orthorhombic SrZn(AsO4)(OH) (space group P212121) | r2SCAN | refractive indices for light polarised (along a) 1.780 | refractive indices for light polarised (along b) 1.778 | refractive indices for light polarised (along c) 1.800
rhombohedral lunar caustic (space group R3c), valence-band holes | HSE06+SOC | Seebeck coefficient at 600 K (doping 1e+18 per cm³) 848 μV/K | Seebeck coefficient at 600 K (doping 1e+19 per cm³) 649 μV/K | Seebeck coefficient at 600 K (doping 1e+20 per cm³) 451 μV/K | Seebeck coefficient at 600 K (doping 1e+21 per cm³) 253 μV/K